First-principles data

trigonal Ru₂NiCu₅ (space group P3m1) by r²SCAN (remark: without LO-TO splitting) => highest zone-center phonon frequency 281 cm-1
tetragonal Y₄AgIn (space group P4/mmm) by GGA-PBEsol (remark: without LO-TO splitting) => highest zone-center phonon frequency 144 cm-1
tetragonal LaFeSn₃ (space group I4mm) by GGA-PBEsol (remark: without LO-TO splitting) => highest zone-center phonon frequency 284 cm-1
rhombohedral Li₃CuCl₄ (space group R3m) by MACE-MPA-0 (machine-learned potential) (remark: without LO-TO splitting) => highest zone-center phonon frequency 382 cm-1
orthorhombic CaZnO₂ (space group Pnma) by rigid-ion Morse (force field) (remark: without LO-TO splitting) => highest zone-center phonon frequency 724 cm-1
tetragonal CoNiCu₃ (space group I4mm) by EAM (force field) (remark: without LO-TO splitting) => highest zone-center phonon frequency 289 cm-1
rhombohedral Au₂Cu₃ (space group R-3m) by GGA-PBEsol (remark: without LO-TO splitting) => highest zone-center phonon frequency 301 cm-1
trigonal RbNaHgF₆ (space group P312) by PET-MAD-S 1.6 (machine-learned potential) (remark: without LO-TO splitting) => highest zone-center phonon frequency 453 cm-1
Mg3HfPd4 (space group P4/mmm) by PET-OMat-S (machine-learned potential) (remark: without LO-TO splitting) => highest zone-center phonon frequency 282 cm-1
trigonal Ti₆In₂O (space group P-3m1) by GGA-PBEsol (remark: without LO-TO splitting) => highest zone-center phonon frequency 477 cm-1
rhombohedral PtPd₂Te₃Se₃ (space group R3) by rVV10 (remark: without LO-TO splitting) => highest zone-center phonon frequency 183 cm-1
tetragonal BaSe₂S (space group P-42₁m) by GGA-PBEsol (remark: without LO-TO splitting) => highest zone-center phonon frequency 352 cm-1
orthorhombic Pd₃AuIn (space group Cmcm) by PET-OMat-S (machine-learned potential) (remark: without LO-TO splitting) => highest zone-center phonon frequency 181 cm-1
triclinic ordered ReS₀.₅Se₀.₅Te (space group P-1) by rVV10 (remark: without LO-TO splitting) => highest zone-center phonon frequency 399 cm-1
monoclinic Pt₃AgCu₈ (space group C2/m) by GGA-PBEsol (remark: without LO-TO splitting) => highest zone-center phonon frequency 255 cm-1
Nb4Pt (space group Fmmm) by GGA-PBEsol (remark: without LO-TO splitting) => highest zone-center phonon frequency 213 cm-1
Ti3Rh2Pd (space group P4/mmm) by MACE-MPA-0 (machine-learned potential) (remark: without LO-TO splitting) => highest zone-center phonon frequency 258 cm-1
tetragonal AuTlS₂ (space group P4/mbm) by MACE-MPA-0 (machine-learned potential) (remark: without LO-TO splitting) => highest zone-center phonon frequency 305 cm-1
ScIrCoIn (space group F-43m) by GGA-PBEsol (remark: without LO-TO splitting) => highest zone-center phonon frequency 254 cm-1
tetragonal CoCu₃Al₅ (space group I-4m2) by PET-OMat-S (machine-learned potential) (remark: without LO-TO splitting) => highest zone-center phonon frequency 340 cm-1
tetragonal Hf₃Zn₂In (space group P4/mmm) by GGA-PBEsol (remark: without LO-TO splitting) => highest zone-center phonon frequency 189 cm-1
Ni6GeTe2 (space group I4mm) by SevenNet-l3i5 (machine-learned potential) (remark: without LO-TO splitting) => highest zone-center phonon frequency 265 cm-1
cubic K₂Po (space group Fm-3m) by GGA-PBEsol (remark: without LO-TO splitting) => highest zone-center phonon frequency 105 cm-1
orthorhombic PdAu₄Al (space group Amm2) by SevenNet-0 (machine-learned potential) (remark: doubtful: it relaxed to a cell whose proportions differ from the given one's by over 8%; without LO-TO splitting) => highest zone-center phonon frequency 159 cm-1
monoclinic KAl₂NbO₆ (space group C2/c) by MACE-MPA-0+D3(BJ) (machine-learned potential) (remark: without LO-TO splitting) => highest zone-center phonon frequency 875 cm-1
ScZrSnC (space group P-6m2) by PET-OMAD-S (machine-learned potential) (remark: without LO-TO splitting) => highest zone-center phonon frequency 504 cm-1
Pb2SnSeTe2 (space group P3m1) by PET-MAD-S 1.6 (machine-learned potential) (remark: without LO-TO splitting) => highest zone-center phonon frequency 125 cm-1
tetragonal Mg₂Rh₂Si (space group P4/mbm) by PET-OMat-S (machine-learned potential) (remark: without LO-TO splitting) => highest zone-center phonon frequency 408 cm-1
orthorhombic Ru₃Rh (space group Imm2) by GGA-PBEsol (remark: without LO-TO splitting) => highest zone-center phonon frequency 262 cm-1
monoclinic CdSnAsSb (space group Cc) by GGA-PBEsol (remark: without LO-TO splitting) => highest zone-center phonon frequency 214 cm-1
MgBeSe2 (space group I-42d) by GGA-PBEsol (remark: without LO-TO splitting) => highest zone-center phonon frequency 508 cm-1
monoclinic Cr₃Rh₇ (space group C2/m) by MACE-MPA-0 (machine-learned potential) (remark: not the ground state; without LO-TO splitting) => highest zone-center phonon frequency 217 cm-1